First-principles data

Task: estimate the AK13 result for TiBaO3 (space group Amm2, no. 38).
Answer: relative permittivity ε_r (electronic contribution, averaged over directions) 5.280 and long-wavelength refractive index n_∞ averaged over polarisation directions 2.298
Experimentally, TiBaO3 (Amm2) has a refractive index of 2.395 (orthorhombic, at 589 nm, least principal value). Experimentally, TiBaO3 (P4mm) has an electronic permittivity of 5.8 (from n squared).

Q: What does LDA give for LiGeBiSe3 (space group P3m1, no. 156) (remark: doubtful)?
A: The relative permittivity ε_r (electronic contribution, averaged over directions) is 18.45 and the long-wavelength refractive index n_∞ averaged over polarisation directions is 4.295.

Task: estimate the EV93 result for Na2H4GaO4Cl (space group P4/nmm).
Answer: relative permittivity ε_r (electronic contribution, averaged over directions) 2.357, long-wavelength refractive index n_∞ averaged over polarisation directions 1.535 and birefringence (n_e − n_o) -0.016

Task: estimate the PBEsol result for ZnPbSSe (space group P6_3mc, no. 186) (remark: doubtful).
Answer: relative permittivity ε_r (electronic contribution, averaged over directions) 8.236 and long-wavelength refractive index n_∞ averaged over polarisation directions 2.870

Task: estimate the PBEsol result for CuAlF4 (space group P-43m) (at 6 GPa) (remark: doubtful).
Answer: relative permittivity ε_r (electronic contribution, averaged over directions) 2.562 and long-wavelength refractive index n_∞ averaged over polarisation directions 1.601

Q: What does PBEsol give for delafossite CuInO2 (space group R-3m) (-0.5% uniaxial strain along [1-100]) (remark: doubtful)?
A: The relative permittivity ε_r (electronic contribution, averaged over directions) is 5.520 and the long-wavelength refractive index n_∞ averaged over polarisation directions is 2.349.

Task: estimate the r2SCAN+D3(BJ) result for beta-BaB2O4 (under uniaxial strain of +2% in the [0001] direction).
Answer: relative permittivity ε_r (electronic contribution, averaged over directions) 2.665, long-wavelength refractive index n_∞ averaged over polarisation directions 1.632 and birefringence (n_e − n_o) -0.118
Experimentally, unstrained BaB2O4 (R3c) has a refractive index of 1.67 (single crystal). Experimentally, unstrained BaB2O4 (β, R3c) has a size of the birefringence of 0.113 (single crystal, at 1014 nm).

Task: estimate the PBEsol result for B3P2As (space group Pmm2) (at 16 GPa) (remark: doubtful).
Answer: relative permittivity ε_r (electronic contribution, averaged over directions) 9.522 and long-wavelength refractive index n_∞ averaged over polarisation directions 3.086